SnGeO4 [Cmmm], (010) surface, 13.1 Å film
functional: HSE06@PBE
ionization energy: 8.80 eV